CuCd<sub>2</sub>InSe<sub>4</sub> [I-42m] was studied in r²SCAN, where its magnetic moment equals 0.00 μB/atom.
Within r2SCAN+rVV10, Ga<sub>5</sub>GeAs<sub>3</sub>Te [P1] is found to have a magnetic moment of 0.00 μB/atom.
Within B3LYP, Y2ScN3 [C2/m] is found to have a calculated band gap of 1.51 eV.
Within HSE, La<sub>3</sub>Mg<sub>2</sub>TaO<sub>9</sub> [P2<sub>1</sub>/c] is found to have a magnetic moment of 0.00 μB/atom.
Within r²SCAN, CaAu4Cd2 [I4/mmm] is found to have a formation energy of -0.50 eV/atom.
Cu<sub>2</sub>MgSnTe<sub>4</sub> [I-42m] was studied in r²SCAN, where its calculated band gap equals 0.38 eV.
Within HSE, M'-gadolinium orthotantalate is found to have a calculated least direct gap of 6.10 eV.
Within Boltzmann equation in the hybrid HSE06, Sr<sub>6</sub>HfO<sub>8</sub> [Fm-3m] is found to have a share of the lattice thermal conductivity that is tunnelling between modes at 300 K by the Boltzmann equation in HSE06 of 7.36 %, a ratio of the best direction's lattice thermal conductivity to the worst's at 300 K by the Boltzmann equation in HSE06 of 1.00, a lattice thermal conductivity in its worst direction at 300 K by the Boltzmann equation in HSE06 of 4.51 W/(m K), a mean width of the phonons, as a share of their frequency, in HSE06 at 300 K of 2.8 % and a mean lattice thermal conductivity in HSE06 at 300 K of 4.51 W/(m K).
A (101)-oriented surface of Y<sub>3</sub>NiSn<sub>2</sub> [Pnma] was studied in r2SCAN+rVV10, where its surface energy equals 1.13 J/m2.
WTeSe [C2/m] was studied in rev-vdW-DF2, where its density equals 9.09 g/cm³, its energy above competing phases equals 16 meV/atom and its states at Fermi level equals 0.25 per eV per atom.
Within r2SCAN, from the Fermi surface, Fe<sub>3</sub>Ga<sub>4</sub> [C2/m] is found to have a mean plasma frequency of 1.50 eV.
Within r2SCAN+rVV10, AgZnGaTe<sub>3</sub> [C222<sub>1</sub>] is found to have a volume of 29.5 Å³/atom.
A (113)-oriented surface of Hf<sub>3</sub>CuSi<sub>3</sub> [C2/m] was studied in r²SCAN, where its work function equals 4.38 eV.
SrZr<sub>5</sub>O<sub>11</sub> [Cmcm] was studied in r²SCAN, where its volume equals 14.8 Å³/atom.
Within r2SCAN+rVV10 with the gap of HSE06, with independent particles, Y<sub>3</sub>Au<sub>3</sub>Sb<sub>4</sub> [I-43d] is found to have a film's extinction coefficient k at 365 nm of 3.25 and a film's refractive index n at 365 nm of 3.05.
Ti<sub>2</sub>NbSn [P4<sub>2</sub>/mmc] was studied in r²SCAN, where its width of the hyperbolic range of photon energy equals 0.00 eV, its chroma C* equals 4, its lightness L* equals 78, its redness a* equals 2, its yellowness b* equals 3 and its least plasma energy over polarisations equals 3.22 eV.